First-principles data

| Crystal | System | Functional | Remark | Result |
|---|---|---|---|---|
| otherwise clean Ge(001)-(2×1) surface | reaction AsH2* → AsH* + H* (decomposition of an adsorbed fragment; the group's H moves to a surface Ge atom that is bonded to its site, and its As atom bonds to a surface Ge atom that is bonded to its site) at neighbouring atoms of two dimers in one row (Ge-AsH2 and Ge-H), lateral cell area of 2.56 nm² | rev-vdW-DF2//r2SCAN+rVV10 | r2SCAN+rVV10 missed its lab check on barriers | ΔE‡ 0.49 eV; activation energy of the reverse reaction 0.66 eV |
| rutile TiO2 supercell (16 formula units) with 1 Bi and 1 Ta substituting for Ti atoms | most stable of the configurations tested, unstressed C2 structure, axes as in ideal rutile with a ≤ b | DFT-LDA | the same calculation in PBEsol on the r2SCAN+rVV10 structure missed its lab check; the rutile cell can't hold a distortion that may lower it | high-frequency dielectric constant along a 7.56; optical dielectric constant along the b axis 7.56; ε^∞_cc 8.78 |